crystal  space group  case  method  remark  substitution energy [eV]
Co₃NiSi₈  P1̄, No. 2  Ga_Si center (next to 2 Co and 2 Ni), site fraction 1/24  DFT-PBEsol  -  0.6
Y₃In₂Al₂GaN₈  Cm, No. 8  Zr_Y center (site 3 of 3), site fraction 1/6  DFT-PBE  doubtful: it includes the strain energy of another functional's geometry  -0.1
ZrPtS₂Se₂  P3m1, No. 156  Ta_Zr center, site fraction 1/4  rev-vdW-DF2  -  1.8
ThWB₄  Cmmm, No. 65  La_Th center, site fraction 1/4  DFT-PBEsol  -  0.5
Ba₂NbZrO₆  P4/mmm, No. 123  Ag_Ba center, site fraction 1/8  DFT-PBEsol  -  5.0
InBN₂  P4̄m2, No. 115  Cd_In center, site fraction 1/8  BLYP  doubtful: it includes the strain energy of another functional's geometry  0.3
RhPtO4  P3m1  F substituting for O (site 2 of 4), 1 in 16  PBE+D3(BJ)  -  0.5
CdTe  Imm2, No. 44  As_Te center, +1% biaxial strain in the (110) plane, 1/16 doping  DFT-PBEsol  -  1.4
CGe2Si5  R3m  Ga substituting for Ge (site 2 of 2), 1 in 8  MACE-MPA-0 (machine-learned potential)  -  0.1
In₂Al₂P₃As  Pmm2, No. 25  Zn_Al center (next to 4 P), site fraction 1/8  vdW-DF-cx  doubtful: it includes the strain energy of another functional's geometry  1.3
HfZrTiN₃  C2, No. 5  C_N center (site 2 of 3), site fraction 1/15  DFT (r2SCAN)  -  1.4
zircon-type YPO₄  -  N_O center, site fraction 1/24  DFT (r2SCAN)  -  5.3
ordered Sc₀.₆In₀.₄N  R3̄m, No. 166  Al_In center, site fraction 1/6  DFT-PBE  doubtful: it includes the strain energy of another functional's geometry  -2.4
TiSnS₃Se  P3m1, No. 156  N_S center (site 1 of 3), +1.6% biaxial strain in the (0001) plane, 1/12 doping  SevenNet-0+D3(BJ) (machine-learned potential)  -  2.3
TiVGe₄  F222, No. 22  Nb_V center, site fraction 1/6  MACE-MPA-0 (machine-learned potential)  -  -0.6
YPtSb  F4̄3m, No. 216  Pb_Sb center, site fraction 1/8  DFT-PBEsol  doubtful: it includes the strain energy of another functional's geometry  1.1
Nb₂CN  R3̄m, No. 166  Bi_Nb center, site fraction 1/14  DFT (r2SCAN)  -  6.8
NaHF₂  R3̄m, No. 166  Pt_Na center, site fraction 1/8  optB86b-vdW  doubtful: it includes the strain energy of another functional's geometry  7.4
L12 Ni₃Mn  -  Al_Mn center, site fraction 1/8  MACE-MPA-0 (machine-learned potential)  -  -1.1
Al₆As₅Sb  P3m1, No. 156  Ge_As center (site 2 of 5), site fraction 1/20  DFT-PBE  doubtful  1.4
In₂AlN₃  P3m1, No. 156  Si_Al center, site fraction 1/4  DFT (r2SCAN)  -  1.8
CSi7  R3  Al substituting for Si (site 2 of 3), 1 in 28  RPBE  doubtful: it includes the strain energy of another functional's geometry  0.5
YScAlN3  P3m1  O substituting for N (next to 3 Sc and 3 Y), 1 in 12  DFT-PBEsol  doubtful: it includes the strain energy of another functional's geometry  -2.8
Ga₂NP  P4̄m2, No. 115  S_N center, site fraction 1/8  DFT-PBEsol  doubtful: it includes the strain energy of another functional's geometry  -1.0